[r2SCAN+rVV10] rhombohedral InGeTe (R-3m): magnitude of C_Q(Ge) = 17.2 MHz, frequency of the uppermost Ge NQR line = 2.87 MHz, electric field gradient V_zz at Te = -5.48 ×10²¹ V/m², EFG asymmetry parameter η at the Te site = 0.00
[r2SCAN+rVV10] Ag2InSe2S (Cc): magnitude of C_Q(S) = 6.82 MHz, frequency of the uppermost S NQR line = 3.45 MHz
[r²SCAN] tetragonal Ti2MoGe2 (P4/mbm): magnitude of C_Q(Mo) = 0.707 MHz, frequency of the uppermost Mo NQR line = 0.212 MHz, electric field gradient V_zz at Ge = 6.66 ×10²¹ V/m², EFG asymmetry parameter η at the Ge site = 0.75, magnitude of C_Q(Ge) = 31.6 MHz, frequency of the uppermost Ge NQR line = 5.02 MHz
[r²SCAN] rhombohedral Ba2Pd6BP (R-3m): magnitude of C_Q(B) = 0.578 MHz, frequency of the uppermost B NQR line = 0.289 MHz, electric field gradient V_zz at P = -0.76 ×10²¹ V/m², EFG asymmetry parameter η at the P site = 0.00
[r²SCAN] tetragonal Sc2Rh3In (P4/mmm): magnitude of C_Q(In) = 73.8 MHz, frequency of the uppermost In NQR line = 12.3 MHz
[r²SCAN] trigonal PdPtSb2 (P-3m1): magnitude of C_Q(Sb) = 39.5 MHz, frequency of the uppermost Sb NQR line = 11.9 MHz
[r²SCAN] Cs2RbFe(CN)6 (P21/c): magnitude of C_Q(Rb) = 5.58 MHz, frequency of the uppermost Rb NQR line = 3.14 MHz, electric field gradient V_zz at Fe = 12.0 ×10²¹ V/m², EFG asymmetry parameter η at the Fe site = 0.23
[r²SCAN] rubidium carnallite (RbMgCl3·6H2O): magnitude of C_Q(Mg) = 1.15 MHz, frequency of the uppermost Mg NQR line = 0.328 MHz
[r²SCAN] monoclinic CsRb(IO3)2 (Pm): magnitude of C_Q(Rb) = 5.12 MHz, frequency of the uppermost Rb NQR line = 2.75 MHz
[r²SCAN] tetragonal LaIr2Zn4 (P4_2/mnm): magnitude of C_Q(Zn) = 21.5 MHz, frequency of the uppermost Zn NQR line = 6.20 MHz
[r²SCAN] hexagonal Y3FeAl3Sn2 (P-62m): magnitude of C_Q(Al) = 8.92 MHz, frequency of the uppermost Al NQR line = 2.67 MHz, electric field gradient V_zz at Sn = -12.2 ×10²¹ V/m², EFG asymmetry parameter η at the Sn site = 0.00
[r²SCAN] tetragonal ScTa2Fe3 (P4/mmm): magnitude of C_Q(Ta) = 438 MHz, frequency of the uppermost Ta NQR line = 93.6 MHz
[r²SCAN] monoclinic Au8InAl2 (C2/m): magnitude of C_Q(Al) = 4.68 MHz, frequency of the uppermost Al NQR line = 1.34 MHz
[r²SCAN] orthorhombic Sr2InSn5 (Immm): magnitude of C_Q(In) = 124 MHz, frequency of the uppermost In NQR line = 20.2 MHz
[r²SCAN] orthorhombic Sr2CaMg (Imm2): magnitude of C_Q(Mg) = 2.07 MHz, frequency of the uppermost Mg NQR line = 0.619 MHz
[r2SCAN+rVV10] trigonal RbLiSeCl6 (P312): magnitude of C_Q(Li) = 0.012 MHz, frequency of the uppermost Li NQR line = 0.006 MHz, electric field gradient V_zz at Se = -0.102 ×10²¹ V/m², EFG asymmetry parameter η at the Se site = 0.00, electric field gradient V_zz at Cl = 21.7 ×10²¹ V/m², EFG asymmetry parameter η at the Cl site = 0.13